Computed values

We ran TM on tetragonal ordered CuS₀.₅Te₀.₅ in No. 122 (remark: doubtful: it includes the strain energy of another functional's geometry) and found that its heat of formation is 0.0 eV atom⁻¹.

We ran MACE-MPA-0 (machine-learned potential) on UCuGa in P63/mmc and found that its heat of formation is -0.1 eV atom⁻¹.

When K2NaCrF6 in Fm-3m is calculated with PBEsol, the heat of formation is -2.8 eV atom⁻¹.

We ran PET-OMat-S (machine-learned potential) on RuCo2CuAl4 in I4/mmm and found that its heat of formation is -0.5 eV atom⁻¹.